adsorbate-free Si(100) with buckled Si-Si dimers in a p(2×2) arrangement, Si atom (in ClSi; bonded to Cl, and to 3 Si of the surface) of reacted SiCl2 (split into ClSi (on Si) and Cl (on Si)), adsorbed at an areal density of 0.85/nm²
functional: HSE06 ΔSCF on r2SCAN+rVV10 geometries
remark: its lab check passed, but had no case like this; other products may be lower
EB(Si 2p3/2) (adsorbate-free surface E_vac = 0, calibrated to one experimental line): 105.70 eV
ΔEB(Si 2p3/2) relative to the substrate line: 1.40 eV

Mo(110), with half a layer of O in threefold hollows (2×1), Si atom (in SiH3; bonded to 3 H, and to O of the surface) of reacted SiH4 (split into SiH3 (on O) and H (on Mo)), coverage 0.89 per nm²
functional: PBEsol ΔSCF on r2SCAN+rVV10 geometries
remark: its lab check passed, but had no case like this; other products may be lower
silicon 2p3/2 electron binding energy below the Fermi level after calibration against a single experimental peak: 101.22 eV

H-terminated Si0.5Ge0.5(100)-(2×1) (one H per dimer atom), surface Si atom (bonded to H, Si and 2 Ge; 0.1 Å below the surface's top heavy atom; one of 2 alike)
functional: PBEsol ΔSCF on r2SCAN+rVV10 geometries
remark: one random arrangement of the alloy
Si 2p3/2 binding energy (referenced to the vacuum level, calibrated to one measured line): 104.22 eV
ΔEB(Si 2p3/2) relative to the substrate line: 0.14 eV

AlN(0001), with NH2 on three in four of the top Al atoms and NH3 on the rest, Si atom (in Cl3Si; bonded to 3 Cl, and to N of the surface) of reacted SiCl4 (split into Cl3H2NSi (with NH2 from the slab, with no bond to the surface) and Cl (on Al)), coverage 1.00 per nm²
functional: r2SCAN ΔSCF on r2SCAN+rVV10 geometries
remark: its lab check passed, but had no case like this; the slab has an unscreened polarization field; the slab's own field lowers the top's lines by roughly 0.55 eV against the substrate's; other products may be lower
EB(Si 2p3/2) (adsorbate-free surface E_vac = 0, calibrated to one experimental line): 107.68 eV